Calculated properties

Ca4PdZn [P4/mmm] was studied in PBEsol, where its lowest optical-branch frequency at the BZ center (negative for an imaginary mode) equals 45.21 cm⁻¹, its phonon-induced electrical resistivity parallel to the basal plane at 300 K equals 20.34 μΩ cm, its phonon resistivity ρ_ph parallel to c at T = 300 K equals 12.39 μΩ cm, its electron-phonon coupling constant λ equals 0.184 and its electronic MFP λ_e (T = 300 K) equals 13.72 nm.
Within r2SCAN, AlSnKF6 [#1] (remark: doubtful) is found to have a conduction-band effective mass of 0.74 m_0.
Ga2Mg2Se3Te2 [#164] was studied in rev-vdW-DF2, where its volume per atom equals 26 Å³/atom.
Within r2SCAN, ordered Ge0.25Si0.75 [#63] (-2.25% (001) biaxial strain) is found to have a distance from Si to its farthest first-shell neighbor of 2.379 angstrom and an out-of-plane strain ε_⊥ for the (001) orientation of 1.157 %.
TaNb2Cr2Mo [Cmmm] (-2.4% biaxial strain in the (010) plane) was studied in CHGNet 0.3.0 (machine-learned potential), where its strain-induced change in total energy equals 17.09 meV per atom and its mean biaxial stress (tension positive) equals -7.814 GPa.
Within PET-OMAD-S (machine-learned potential), Zr3V2Zn [P4/mmm] (remark: not the ground state) is found to have a volume per atom of 18 Å³/atom.
ordered Hg0.75Zn0.25Te [#121] was studied in Stillinger-Weber (force field), where its volume per atom equals 32 Å³/atom.
MgSr5S6 [#12] ([010] axis strained uniaxially by +2.4%) was studied in PBEsol (remark: without LO-TO splitting), where its highest phonon wavenumber at q = 0 (without LO–TO splitting) equals 256 cm⁻¹.
ordered Na0.5Li0.5Se [#187] was studied in HSE06, where its formation energy equals -0.9 eV per atom.
Within r2SCAN, CrCu2S4 [#121] (remark: doubtful: it includes the strain energy of another functional's geometry) is found to have a formation energy of -0.5 eV per atom.
TiMgO3 [#63] was studied in r2SCAN, where its conduction-band effective mass equals 1.21 m_0.
Within r2SCANh+SOC, AlHg2CuS4 [#121] is found to have a theoretical bandgap energy of 1.3 eV.
Mn2Ba3S6 [#139] was studied in optPBE-vdW, where its volume per atom equals 26 Å³/atom.
Ta2CrCo [Fm-3m] was studied in HSE06, where its compression modulus equals 219 GPa.
L12 CoNi3 ((001) in-plane biaxial strain of +2.4%, no out-of-plane cell relaxation) was studied in HSE06 (remark: doubtful: the cells may be in different spin or electronic states, so their differences needn't come from the stated change), where its magnetic moment per atom equals 1.2 μB/atom. When unstrained Co0.25Ni0.75 (alloy, Fm-3m) is measured, the saturation moment per atom is 0.89 μB.
ZnHf3 [#123] was studied in HSE06, where its formation energy equals -0.1 eV per atom.